Simulation summary

crystal  symmetry  functional  result
KAgCuBr5  No. 15  DFT-HSE06  highest Cu on-site moment magnitude within atom-centered spheres 0.55 Bohr magnetons; highest Ag on-site moment magnitude within atom-centered spheres 0.23 Bohr magnetons
Ba3Pd2Ag7  No. 166  DFT-r2SCAN  mean Bader atomic volume of barium 26.5 Å³; mean Bader atomic volume of palladium 20.9 Å³; mean Bader atomic volume of silver 22.7 Å³
Rb2PbBr4  No. 55  r2SCAN+rVV10  hole effective mass along b 0.74 m_e; hole effective mass along the a axis 2.0 m_e; hole effective mass along c 2.5 m_e
Sr2CaMnO6  No. 6  r2SCAN+U  saturation magnetic polarisation J_s 0.087 T; spin polarization at E_F -100 %